First-principles data

| crystal | system | method | remark | electronic energy of the intermediate adduct with respect to the isolated reactants [kJ mol⁻¹] | second-TS electronic energy referenced to the separated reactants, H-O forms, Si-H breaks and O-O breaks [kJ mol⁻¹] |
|---|---|---|---|---|---|
| aqueous-phase reaction in which peroxyacetic acid oxidizes the Si–H bond of the silicon model cluster Si(SiH3)(OH)2–H | 3 additional explicit water molecules, 1 M etchant, stepwise oxidation | ωB97M-V/SMD//B3LYP-D4 | this method missed its lab check | -2.1 | 35.9 |